DFT results

compound; space group; theory; remark; enthalpy of formation [eV atom⁻¹]
Zr6FeZn5; Immm, no. 71; SevenNet-l3i5 (machine-learned potential); -; -0.24
Mn4Pd8MgInBi2; C2/m, no. 12; hybrid DFT (HSE06); -; -0.66
Sn3S4Te2; P3m1, no. 156; DFT (r2SCAN); doubtful: it includes the strain energy of another functional's geometry; -0.31
BAlPSb; P-4m2, no. 115; DFT (LDA); doubtful: it includes the strain energy of another functional's geometry; 0.07